Computed values

monoclinic K2LiTl3Cl6 [C2/m] by r2SCAN+rVV10 -> CBM effective mass 0.82 m_e
TlZnVF6 [Imma] by r2SCAN+U -> average vanadium spin moment with its induced spin polarisation included 2 μB
NbVW4 [P4/mmm] by DFT (r2SCAN) -> DOS(E_F) 0.37 per eV per atom
orthorhombic YSc3Pt2 [Pmc21] by DFT (r2SCAN) -> DOS(E_F) 0.92 per eV per atom